{"compound": "CoCu (100) surface", "space_group": "C2/m, no. 12", "system": "slab thickness = 8.1 Å", "method": "DFT-PBEsol", "surface energy γ [J/m2]": 2.0}